DFT results

sodalite-type Li₄Ga₃Si₃O₁₂Cl was studied in r²SCAN, where its average net Bader charge per Li atom equals 0.91 e, its average net Bader charge per Ga atom equals 1.98 e, its average net Bader charge per Si atom equals 3.32 e, its average net Bader charge per O atom equals -1.55 e and its average net Bader charge per Cl atom equals -0.90 e.
Within r2SCAN+rVV10, Sc₃In₃TiSe₈ [R3̄m] is found to have an average net Bader charge per Sc atom of 1.77 e, an average net Bader charge per In atom of 0.71 e, an average net Bader charge per Ti atom of 1.73 e and an average net Bader charge per Se atom of -1.15 e.
ZrNiAs [Pnma] was studied in r²SCAN, where its average net Bader charge per Zr atom equals 1.49 e, its average net Bader charge per Ni atom equals -0.34 e and its average net Bader charge per As atom equals -1.15 e.
Within r²SCAN, Cd₆PdO₈ [Fm3̄m] is found to have an average net Bader charge per Cd atom of 1.27 e, an average net Bader charge per Pd atom of 1.44 e and an average net Bader charge per O atom of -1.14 e.
TaRh₂Au [Pmmn] was studied in r²SCAN, where its average net Bader charge per Ta atom equals 1.61 e, its average net Bader charge per Rh atom equals -0.48 e and its average net Bader charge per Au atom equals -0.64 e.
Within r2SCAN+rVV10, La₄SiAsTe₂ [P2/m] is found to have an average net Bader charge per La atom of 1.58 e, an average net Bader charge per Si atom of -1.91 e, an average net Bader charge per As atom of -1.76 e and an average net Bader charge per Te atom of -1.33 e.
KLiBe₂As₂ [P3̄m1] was studied in r²SCAN, where its average net Bader charge per K atom equals 0.75 e, its average net Bader charge per Li atom equals 0.89 e, its average net Bader charge per Be atom equals 1.54 e and its average net Bader charge per As atom equals -2.36 e.
Within r²SCAN, Pd₂CuGe [Cmcm] is found to have an average net Bader charge per Pd atom of -0.30 e, an average net Bader charge per Cu atom of 0.19 e and an average net Bader charge per Ge atom of 0.40 e.
CsTl₂LaF₆ [R3] was studied in r²SCAN, where its average net Bader charge per Cs atom equals 0.91 e, its average net Bader charge per Tl atom equals 0.86 e, its average net Bader charge per La atom equals 2.32 e and its average net Bader charge per F atom equals -0.82 e.
Ca₆Cr₂N₆H [R3̄] was studied in r²SCAN, where its average net Bader charge per Ca atom equals 1.45 e, its average net Bader charge per Cr atom equals 1.21 e, its average net Bader charge per N atom equals -1.72 e and its average net Bader charge per H atom equals -0.80 e.
La₃CSb [Pm3̄m] was studied in r2SCAN+rVV10, where its average net Bader charge per La atom equals 1.30 e, its average net Bader charge per C atom equals -1.99 e and its average net Bader charge per Sb atom equals -1.91 e.
Within r2SCAN+rVV10, C15H13IN2OS [P-1] is found to have an average net Bader charge per C atom of 0.13 e, an average net Bader charge per H atom of 0.13 e, an average net Bader charge per O atom of -1.21 e, an average net Bader charge per N atom of -1.31 e, an average net Bader charge per S atom of 0.02 e and an average net Bader charge per I atom of 0.13 e.
RbSH·H2O [Cmc21] was studied in r2SCAN+rVV10, where its average net Bader charge per Rb atom equals 0.86 e, its average net Bader charge per O atom equals -1.28 e, its average net Bader charge per H atom equals 0.35 e and its average net Bader charge per S atom equals -0.65 e.
Rb₂ScPaSe₄ [P2/m] was studied in r2SCAN+rVV10, where its average net Bader charge per Rb atom equals 0.77 e, its average net Bader charge per Sc atom equals 1.75 e, its average net Bader charge per Pa atom equals 1.95 e and its average net Bader charge per Se atom equals -1.31 e.
Within r²SCAN, Sr₂CaWO₆ [C2/m] is found to have an average net Bader charge per Sr atom of 1.64 e, an average net Bader charge per Ca atom of 1.57 e, an average net Bader charge per W atom of 3.15 e and an average net Bader charge per O atom of -1.33 e.
Sr₂SnGe₃ [Pnma] was studied in r²SCAN, where its average net Bader charge per Sr atom equals 1.37 e, its average net Bader charge per Sn atom equals -0.01 e and its average net Bader charge per Ge atom equals -0.91 e.